Simulation summary

Compound; Space group; Functional; Hole mass (harmonic mean over directions) [m_e]
wurtzite BeSe; -; AM05; 0.443
NaLiAl₂O₄; Pc; WC; 2.857